GaAl6P3As4 in P-1, neutral Ga-on-As antisite (next to 4 Al and 2 Ga), 28-atom cell, from the pure elements by DFT-HSE06 (remark: doubtful: it includes the strain energy of another functional's geometry) → defect formation enthalpy ΔHf 0.61 eV